r²SCAN+rVV10 gives 3-hexyne adsorbed on bare copper(111) (0.88 nm² cell) a nearest-neighbor distance from the molecule's C to surface Cu of 2.06 Å, a largest adsorption-induced C–C bond stretch in the molecule of 14 % and a net charge of the adsorbed molecule by Bader charge analysis of -0.64 e.